Calculated properties

- SiGe5 (No. 115): HSE volume 22.4 Å³/atom
- Sn2PtS6 (No. 164), keeping the Sn2PtSe6 lattice: HSE calculated smallest valence-to-conduction band gap at the same k-point 1.961 eV